HSE06 on r2SCAN geometries gives an O atom (bonded to 1 In, 1 Ga and 1 Zn at 1.82 to 2.09 Å) (the higher in coupling of 2 such) in amorphous InGaZnO4 of low density (5.24 g/cm³) (defect-free, quenched sample 5) (remark: such values missed their lab check; a learned potential made the glass; the sign means little, as η is near 1) a quadrupole coupling C_Q of ¹⁷O of 5.70 MHz.